Computed values

BaMg2Sn2 intermetallic (P4/nmm) by r2SCAN meta-GGA → cell volume per atom 29.2 Å^3/atom
CsK2Au3Bi2 intermetallic (R-3m) by r²SCAN+rVV10 → cell volume per atom 31.9 Å^3/atom
potassium yttrium scandium oxide (K2YScO4) (P2/c) by r2SCAN meta-GGA → cell volume per atom 14.8 Å^3/atom
ThPtP (P-6m2) by r2SCAN meta-GGA → cell volume per atom 20.4 Å^3/atom